Within transition-state theory on HSE06-D3(BJ)//r2SCAN+rVV10, (cyclopentadienyl)tris(dimethylamido)hafnium adsorbed on a full inhibitor layer of pyrrole (bound by pyrrole + OH* → C4H4N* + H2O; 3.3 per nm²) on amorphous HfO2 surface with an OH density of 6.7 nm⁻² (in-plane cell area 1.19 nm²) (remark: not checked against measurements; one patch of a glass that a learned potential made; with estimated vibrations) is found to have an activation energy of non-dissociative desorption at 250 °C (Arrhenius) of 1.00 eV, a base-10 logarithm of the rate constant for desorption of the intact molecule in s⁻¹ at 150 °C of 7.2, a base-10 logarithm of the rate constant for desorption of the intact molecule in s⁻¹ at 250 °C of 9.5 and a base-10 logarithm of the rate constant for desorption of the intact molecule in s⁻¹ at 350 °C of 11.0. Bis(ethylcyclopentadienyl)ruthenium adsorbed on a full inhibitor layer of trimethylamine (bound by NMe3 → C3H8N* + ½ H2; 3.2 per nm²), less one molecule per cell, on clean ruthenium (0001) surface (in-plane cell area 1.57 nm²) was studied in transition-state theory on r2SCAN+rVV10 (remark: not checked against measurements; with estimated vibrations), where its activation energy of non-dissociative desorption at 250 °C (Arrhenius) equals 0.87 eV, its lg(A/s⁻¹) for desorption of the undissociated molecule, T = 250 °C equals 18.2, its base-10 logarithm of the rate constant for desorption of the intact molecule in s⁻¹ at 150 °C equals 7.9, its base-10 logarithm of the rate constant for desorption of the intact molecule in s⁻¹ at 250 °C equals 9.9 and its base-10 logarithm of the rate constant for desorption of the intact molecule in s⁻¹ at 350 °C equals 11.2. Within transition-state theory on rev-vdW-DF2//r2SCAN+rVV10, MoCl5 adsorbed on a full inhibitor layer of ethanethiol (bound by EtSH → C2H5S* + ½ H2; 6.1 per nm²) on clean tungsten (110) surface (in-plane cell area 1.48 nm²) (remark: not checked against measurements; each molecule is taken to wait as the bound ion; the adsorbed precursor is ionized, so this holds only at about one per cell; with estimated vibrations) is found to have an activation energy of non-dissociative desorption at 400 °C (Arrhenius) of 1.24 eV, a base-10 logarithm of the rate constant for desorption of the intact molecule in s⁻¹ at 250 °C of 4.9, a base-10 logarithm of the rate constant for desorption of the intact molecule in s⁻¹ at 400 °C of 7.6 and a base-10 logarithm of the rate constant for desorption of the intact molecule in s⁻¹ at 550 °C of 9.2. (cyclopentadienyl)tris(dimethylamido)hafnium adsorbed on a full inhibitor layer of acetic acid (bound by AcOH + OH* → C2H3O2* + H2O; 3.4 per nm²), less one molecule per cell, on amorphous SiO2 with 4.1 OH per nm² (1.45 nm² cell) was studied in transition-state theory on rev-vdW-DF2//r2SCAN+rVV10 (remark: not checked against measurements; one patch of a glass that a learned potential made; the slab has a lower form; with estimated vibrations), where its activation energy of non-dissociative desorption at 250 °C (Arrhenius) equals 0.68 eV, its base-10 logarithm of the rate constant for desorption of the intact molecule in s⁻¹ at 150 °C equals 11.0 and its base-10 logarithm of the rate constant for desorption of the intact molecule in s⁻¹ at 250 °C equals 12.5. Within transition-state theory on ωB97M-V//r2SCAN+rVV10, (3-aminopropyl)triethoxysilane adsorbed on amorphous Al2O3 with 7.2 OH per nm² (1.11 nm² cell) (remark: not checked against measurements; crowded by its periodic images; one patch of a glass that a learned potential made; the slab has a lower form) is found to have an activation energy of non-dissociative desorption at 250 °C (Arrhenius) of 2.26 eV, a base-10 logarithm of the rate constant for desorption of the intact molecule in s⁻¹ at 150 °C of -5.6, a base-10 logarithm of the rate constant for desorption of the intact molecule in s⁻¹ at 250 °C of -0.5, a base-10 logarithm of the rate constant for desorption of the intact molecule in s⁻¹ at 350 °C of 3.0 and a base-10 logarithm of the rate constant for desorption of the intact molecule in s⁻¹ at 450 °C of 5.5. (2,4-dimethylpentadienyl)(ethylcyclopentadienyl)ruthenium adsorbed on β-Si3N4(0001) with 6.0 × 10¹⁴ cm⁻² OH and 6.0 × 10¹⁴ cm⁻² NH (in-plane cell area 1.50 nm²) was studied in transition-state theory on ωB97M-V//r2SCAN+rVV10 (remark: not checked against measurements; the slab has a lower form), where its activation energy of non-dissociative desorption at 250 °C (Arrhenius) equals 0.98 eV, its base-10 logarithm of the rate constant for desorption of the intact molecule in s⁻¹ at 150 °C equals 6.3, its base-10 logarithm of the rate constant for desorption of the intact molecule in s⁻¹ at 250 °C equals 8.6, its base-10 logarithm of the rate constant for desorption of the intact molecule in s⁻¹ at 350 °C equals 10.1 and its base-10 logarithm of the rate constant for desorption of the intact molecule in s⁻¹ at 450 °C equals 11.1. Hf(NO3)4 adsorbed on a full inhibitor layer of acetic acid (bound by AcOH → C2H3O2* + ½ H2; 6.7 per nm²), less one molecule per cell, on clean copper (111) surface (in-plane cell area 1.48 nm²) was studied in transition-state theory on rev-vdW-DF2//r2SCAN+rVV10 (remark: not checked against measurements; with estimated vibrations), where its activation energy of non-dissociative desorption at 250 °C (Arrhenius) equals 0.51 eV, its base-10 logarithm of the rate constant for desorption of the intact molecule in s⁻¹ at 150 °C equals 11.5 and its base-10 logarithm of the rate constant for desorption of the intact molecule in s⁻¹ at 250 °C equals 12.7. Within transition-state theory on optB88-vdW//r2SCAN+rVV10, MoOCl4 adsorbed on a full inhibitor layer of acetylacetone (enol) (bound by Hacac → C5H7O2* + ½ H2; 3.4 per nm²) on bare TiN(100) (1.78 nm² cell) (remark: not checked against measurements; each molecule is taken to wait as the bound ion; its electronic state is in doubt; the adsorbed precursor is ionized, so this holds only at about one per cell; with estimated vibrations) is found to have an activation energy of non-dissociative desorption at 400 °C (Arrhenius) of 2.34 eV, a base-10 logarithm of the rate constant for desorption of the intact molecule in s⁻¹ at 250 °C of -6.0, a base-10 logarithm of the rate constant for desorption of the intact molecule in s⁻¹ at 400 °C of -0.9 and a base-10 logarithm of the rate constant for desorption of the intact molecule in s⁻¹ at 550 °C of 2.3. Within transition-state theory on r2SCAN+rVV10, MoCl5 adsorbed on a full inhibitor layer of diethyl sulfide (bound by Et2S → C2H5S* + C2H5*; 2.6 per nm²), less one molecule per cell, on clean molybdenum (110) surface (in-plane cell area 1.54 nm²) (remark: not checked against measurements; the reference layer relaxed to a lower form; with estimated vibrations) is found to have an activation energy of non-dissociative desorption at 400 °C (Arrhenius) of 6.48 eV, a lg(A/s⁻¹) for desorption of the undissociated molecule, T = 400 °C of 18.1, a base-10 logarithm of the rate constant for desorption of the intact molecule in s⁻¹ at 250 °C of -44.4, a base-10 logarithm of the rate constant for desorption of the intact molecule in s⁻¹ at 400 °C of -30.5 and a base-10 logarithm of the rate constant for desorption of the intact molecule in s⁻¹ at 550 °C of -21.6.